Calculated properties

Q³ α-cristobalite SiO₂(101) surface (4.9 SiOH nm⁻²), band of the Si-O stretch of OH bonded to Ir and Si (one mode per cell) at the reacting site after the step O-H* + Ir(EtCp)(cod) → O-Ir(cod)* + EtCpH (cod = 1,5-cyclooctadiene), cell area 1.6 nm² by PBEsol (remark: not checked against measurements; another conformer than in r2SCAN+rVV10; the product may have lower forms; rough, from few k-points) => in-plane infrared intensity Ix + Iy per cell 250 km/mol